Ti(CH3CH(CH3)O)3(CH3C(CH3)O) adsorbed on Si/Ti-terminated C54-TiSi2(131) (axes a < b < c) was studied in rev-vdW-DF2, where its shortest bond from adsorbate Ti to surface Si equals 2.61 Å, its shortest bond from adsorbate Ti to surface Ti equals 3.02 Å, its shortest bond from adsorbate O to surface Ti equals 1.99 Å, its shortest bond from adsorbate C to surface Si equals 1.95 Å, its longest C-C bond length within the adsorbate equals 1.53 Å and its longest Ti-O bond length within the adsorbate equals 2.10 Å.